Calculated properties

Crystal  Space group  Case  Theory  Remark  Substitution energy [eV]
ScHfPd6  P4/mmm  cadmium on the palladium site (next to 4 Hf and 8 Pd), substitution level 1/24  DFT (PBEsol)  doubtful  0.70
gallium(II) sulfide  R-3m  hafnium on the gallium site, substitution level 1/14  MACE-MPA-0+D3(BJ) (machine-learned potential)  -  -0.24
Ti2PtNiGe2  P-4m2  Bi substituting for Ge, 1 in 8  hybrid DFT (HSE06)  doubtful: it includes the strain energy of another functional's geometry  1.71
Mg2Pb3S5  C2/m  sodium on the magnesium site, substitution level 1/6  DFT (r2SCAN)  doubtful  1.08
Sr2Au2Ge3  P21/m  As substituting for Ge (9-fold site), 1 in 12  MS0  doubtful: it includes the strain energy of another functional's geometry  -0.44
Hg2SeTe  P-4m2  Br substituting for Se, 1 in 8  DFT (r2SCAN)  -  -0.19
Ga7AlP3As5  Cm  bismuth on the arsenic site (site 4 of 5), substitution level 1/10  hybrid DFT (HSE06)  doubtful: it includes the strain energy of another functional's geometry  1.45
rhombohedral perovskite LaCuO3  -  silver on the copper site, substitution level 1/8  PET-OMAD-S (machine-learned potential)  -  1.33
rhombohedral LaAlO3  R-3c  Bi substituting for Al, 1 in 8  hybrid DFT (HSE06)  doubtful: it includes the strain energy of another functional's geometry  9.31
BaCu6SeTe6  P2  iodine on the tellurium site (site 2 of 4), substitution level 1/12  DFT (r2SCAN)  -  -0.31
triclinic IrTe2  P-1  Sb substituting for Te (site 3 of 5), 1 in 30  DFT (r2SCAN)  -  0.27
Ge2SnF8  C2/m  sulfur on the fluorine site (site 3 of 3), substitution level 1/24  SevenNet-0 (machine-learned potential)  doubtful: it includes the strain energy of another functional's geometry  3.82
Mg4IrRh3  R-3m  cadmium on the magnesium site (next to 3 Ir and 5 Rh), substitution level 1/16  mBEEF  doubtful: it includes the strain energy of another functional's geometry  1.25
Y4Rh3Pd  P4/mmm  nickel on the rhodium site (site 3 of 3), substitution level 1/12  DFT (r2SCAN)  -  1.19
Cs2Ag2TiS4  P42/mcm  niobium on the titanium site, substitution level 1/4  hybrid DFT (HSE06)  -  2.07
B-type Sc2O3  C2/m  Cd substituting for Sc (site 2 of 3), 1 in 18  DFT (r2SCAN)  -  8.45